4H-CSi in P63mc, Si-site vanadium complexed with C-site S, 4H polytype, charge 0, spin 3/2, on the quasi-cubic site of C and the quasi-cubic site of Si, about Cs symmetry, nucleus: C with 3 Si at 1.81 to 1.83 Å and 1 V at 2.04 Å, 2.04 Å from the atom with the most spin, mean of 2 alike
functional: r2SCAN on HSE06 geometries
remark: in a test radical the isotropic part was over 25% off the all-electron value
isotropic ¹³C hyperfine coupling constant: -6.56 MHz
anisotropic ¹³C HFC A_aniso (A∥ = A_iso + 2A_aniso): -0.88 MHz